| crystal | system | method | remark | 0 K thermochemical limit for the reaction [eV] |
|---|---|---|---|---|
| gas-phase electron-impact dissociative ionization e + W(CO)4(OH2) → W(CO)4⁺ + H2O + 2e | - | B2GP-PLYP-D3(BJ)//ωB97X-D3(BJ) | not checked against measurements | 9.52 |
| dissociation of an isolated AuBr2 molecule into AuBr and Br⁻ upon capture of a free electron | - | ωB97M-V//ωB97X-D3(BJ) | not checked against measurements; includes a large, rough spin-orbit shift | -1.30 |
| the gas-phase dissociative electron attachment e⁻ + SnMe3(acac) → SnMe3⁻ + acac | acac: acetylacetonato | B2GP-PLYP-D3(BJ)//ωB97X-D3(BJ) | not checked against measurements | 1.82 |
| the gas-phase dissociative ionization e⁻ + SiEt2Cl2 → SiEt2Cl⁺ + Cl + 2 e⁻ | - | B2GP-PLYP-D3(BJ)//ωB97X-D3(BJ) | not checked against measurements | 11.39 |
| gas-phase dissociative ionization e⁻ + nBuNH2 → CH3CH2CH2CH2NH⁺ (rearranged) + H + 2 e⁻ | parent molecule: butylamine | ωB97M-V//ωB97X-D3(BJ) | - | 9.30 |
| gas-phase dissociative electron attachment e⁻ + PhOMe → Ph + OCH3⁻ | parent molecule: anisole | PBE0-D3(BJ)//ωB97X-D3(BJ) | not checked against measurements | 2.78 |
| gas-phase ion-pair formation e⁻ + ZnMe2(PMe3) → ZnMe(PMe3)⁺ + CH3⁻ + e⁻ | - | PBE0-D3(BJ)//ωB97X-D3(BJ) | not checked against measurements | 7.46 |
| gas-phase dissociative ionization e⁻ + Si(CH2SiMe3)(OMe)3 → Si(CH2SiMe3)(OMe)2 + OCH3⁺ (rearranged) + 2 e⁻ | - | r2SCAN-D4//ωB97X-D3(BJ) | not checked against measurements | 12.31 |
| gas-phase dissociative electron attachment e⁻ + IrCp(PMe3) → Ir(PMe3) + Cp⁻ | - | r2SCAN-D4//ωB97X-D3(BJ) | not checked against measurements | 1.46 |
| gas-phase dissociative electron attachment e⁻ + GeH3(iBu) → GeH3⁻ + iBu | - | PBE0-D3(BJ)//ωB97X-D3(BJ) | not checked against measurements | 1.52 |
| gas-phase dissociative ionization e⁻ + Al(iPr)3 → Al(iPr)2⁺ + iPr + 2 e⁻ | - | r2SCAN-D4//ωB97X-D3(BJ) | not checked against measurements | 8.72 |
| the gas-phase dissociative electron attachment e⁻ + SiH2MeCl → SiH2Cl + CH3⁻ | - | PBE0-D3(BJ)//ωB97X-D3(BJ) | not checked against measurements | 3.82 |
| gas-phase electron-impact dissociative ionization (LiBr)2 + e⁻ → LiBr⁺ + LiBr + 2e⁻ | - | PBE0-D3(BJ)//ωB97X-D3(BJ) | not checked against measurements | 11.09 |
| TaClBr2⁺ + Cl + 2e⁻ channel in electron ionization of gaseous TaCl2Br2 | - | B2GP-PLYP-D3(BJ)//ωB97X-D3(BJ) | not checked against measurements | 11.74 |
| gas-phase ion-pair formation e⁻ + Hf(vinyl)(OMe)3 → Hf(vinyl)(OMe)2⁺ + OCH3⁻ + e⁻ | - | PBE0-D3(BJ)//ωB97X-D3(BJ) | not checked against measurements | 9.43 |
| dissociative electron attachment to gas-phase SbH3 yielding SbH2⁻ + H | - | B2GP-PLYP-D3(BJ)//ωB97X-D3(BJ) | not checked against measurements | 1.46 |
| GaH2⁻ + NH2 channel of dissociative attachment to GaH2(NH2) in the gas phase | - | B2GP-PLYP-D3(BJ)//ωB97X-D3(BJ) | not checked against measurements | 2.92 |
| dissociation of an isolated AlClBr2 molecule into AlBr2 and Cl⁻ upon capture of a free electron | - | r2SCAN-D4//ωB97X-D3(BJ) | not checked against measurements | 1.22 |
| the gas-phase ion-pair formation e⁻ + CoCl2(OMe2) → CoCl2⁻ + Me2O⁺ + e⁻ | - | ωB97M-V//ωB97X-D3(BJ) | not checked against measurements | 8.08 |
| gas-phase dissociative electron attachment e⁻ + InH3(NMe3) → InH2(NMe3)⁻ + H | - | ωB97M-V//ωB97X-D3(BJ) | not checked against measurements | 2.33 |
| gas-phase dissociative electron attachment e⁻ + SnEt3Cl → SnEt3 + Cl⁻ | - | r2SCAN-D4//ωB97X-D3(BJ) | not checked against measurements | 0.65 |
| the gas-phase dissociative electron attachment e⁻ + BF2I → BF2 + I⁻ | - | r2SCAN-D4//ωB97X-D3(BJ) | not checked against measurements | 0.43 |
| the gas-phase dissociative ionization e⁻ + Ta(CF3)Cl4 → Ta(CF3)Cl3 + Cl⁺ + 2 e⁻ | - | B2GP-PLYP-D3(BJ)//ωB97X-D3(BJ) | not checked against measurements | 16.72 |
| gas-phase dissociative electron attachment e⁻ + HfMeCl2 → HfCl2⁻ + CH3 | - | PBE0-D3(BJ)//ωB97X-D3(BJ) | not checked against measurements | 1.91 |